DFT results

Within r2SCAN on HSE06 geometries, the gallium–nitrogen complex (Ga_Ge–N_Ge) in diamond-cubic Ge (at the measured lattice, charge -1, spin 1/2, about C3v symmetry, nucleus: Ge with 4 Ge at 2.45 to 2.46 Å, 8.27 Å from the atom with the most spin, mean of 6 alike) (remark: the cell is far too small for this state; sensitive to the k-mesh; the isotropic part lacks core polarization) is found to have an isotropic ⁷³Ge hyperfine coupling a of -13.2 MHz and an axial ⁷³Ge hyperfine coupling b (A∥ = a + 2b) of -0.30 MHz.
Within DD-PBE0 on HSE06 geometries, an osmium dopant on a germanium site in tetragonal GeO₂ (charge 0, spin 1, about D2h symmetry, nucleus: Ge with 6 O at 1.86 to 1.93 Å, 2.93 Å from the atom with the most spin, mean of 2 alike) (remark: the isotropic part lacks core polarization) is found to have an isotropic ⁷³Ge hyperfine coupling a of 4.20 MHz and an axial ⁷³Ge hyperfine coupling b (A∥ = a + 2b) of 0.08 MHz.